First-principles data

Calculations on the reaction Si-N + H2 → Si-H + H-N of one molecule with one Si-N bond in amorphous SiOCN with 11% H (modelled as Si40O40N18C10H14) (at one 1.73 Å bond picked for a low transition state, with the attacked Si bonded to 2 O, 1 N and 1 C, and the leaving N to 3 Si at angles of 107° and 135° to the bond) with r2SCAN on r2SCAN+rVV10 geometries (remark: the same calculation in r2SCAN+rVV10 missed its lab check on reaction energies; the glass is a bond-switching model; the attacked bond doesn't fully break) yield an energy change on reaction, starting from the free gas and the gas-free glass (negative when favoured) of 1.57 eV.